r²SCAN and r²SCAN+rVV10 predicts that YAgTe2 (space group P-421m) has a largest Pockels coefficient of 0.90 pm/V, a largest n3r of 26.7 pm/V and a largest n3r over the permittivity along the field of 1.51 pm/V.
r²SCAN gives YCu7O12 (space group #204) a highest phonon frequency of 632 cm-1, a mean phonon frequency of 372 cm-1, a Debye temperature of the mean phonon frequency of 713 K, a widest phonon gap of 18 cm-1, a zero point energy of 69.1 meV/atom and an isochoric specific heat at 298 K of 0.518 J/(g K).
r²SCAN + spin-orbit coupling gives silver sesquioxide (Ag2O3) (space group #43) (remark: The undoped crystal's own electrons and holes change the coefficient by 10 μV/K or more up to 10¹⁹ per cm³ at 600 K and up to 10²⁰ at 900 K, and the second set's often at heavier doping and lower temperature too. Those values, of which some even have their sign reversed, hang on the gap, and on giving electrons and holes the same relaxation time. r2SCAN usually makes a gap too narrow. HSE06 gives these bands a gap of 1.71 eV) a undoped Seebeck coefficient (a, 600 K) of -499 μV/K, a undoped Seebeck coefficient (a, 900 K) of -379 μV/K, a undoped Seebeck coefficient (b, 600 K) of -366 μV/K, a undoped Seebeck coefficient (b, 900 K) of -278 μV/K, a undoped Seebeck coefficient (c, 600 K) of -524 μV/K and a undoped Seebeck coefficient (c, 900 K) of -378 μV/K.
r²SCAN predicts that Ba4InTaO8 (space group #65) has a mean on site force constant (Ba) of 103 N/m, a mean on site force constant (In) of 273 N/m, a mean on site force constant (Ta) of 482 N/m and a mean on site force constant (O) of 148 N/m.